Calculated properties

We ran r2SCAN on vacancy-assisted Mo migration in hexagonal NV (P-6m2) (replacing vanadium, with a vanadium-site vacancy as its partner) (remark: this method missed its lab check) and found that its Q at fixed vacancy concentration is 2.78 eV.